First-principles data

Ti2Rh3, (001) film, about 8 Å thick, with Co for the outermost Rh by GGA-PBEsol → net spin moment 0.17 μB/atom
Cr-Co compound CrCo$_3$ [P6$_3$/mmc, hexagonal], (0001) face, thickness t = 3.9 Å by r²SCAN (remark: doubtful) → net spin moment 0.35 μB/atom
Sr$_3$PbCu$_2$O$_6$ (strontium lead copper oxide) [C2, monoclinic] by HSE (remark: doubtful) → net spin moment 0.00 μB/atom
CuBiO$_3$ (copper bismuth oxide), (100)-cut slab, about 10 Å thick, orientation given in the ordered crystal's axes, with phosphorus in place of the outermost bismuth by GGA-PBEsol → net spin moment 0.03 μB/atom